| Compound | Functional | Remark | Result |
|---|---|---|---|
| melt-quenched amorphous Ge24As24Se52 (at.%) | DFT-HSE06 | a learned potential made the glass | theoretical band gap (tail states excluded) 2.12 eV |
| melt-quenched amorphous Al2O3–SrO (63.9 mol% Al2O3, 36.1 mol% SrO) | r2SCAN with HSE06's shift | a learned potential made the glass | theoretical optical band gap E_g from the Tauc plot 5.32 eV; refractive index at a wavelength of 633 nm 1.678 |
| melt-quenched amorphous (SiO2)0.83(Al2O3)0.17 | r2SCAN with HSE06's shift | a learned potential made the glass | theoretical optical band gap E_g from the Tauc plot 6.76 eV; refractive index at a wavelength of 633 nm 1.508 |
| melt-quenched amorphous Si52N25C23 (density 2.590 g/cm³) | r2SCAN with HSE06's shift | a learned potential made the glass; this method failed a lab check: refractive index | refractive index at a wavelength of 633 nm 2.748 |